Simulation summary

Calculations on the (121) surface of La4Pb (I4/m) with r2SCAN+rVV10 yield a vacuum work function of 3.2 eV.

With DFT (PBE), we obtain for a (010)-oriented LuPt surface (Cmcm, #63) a vacuum work function of 3.3 eV.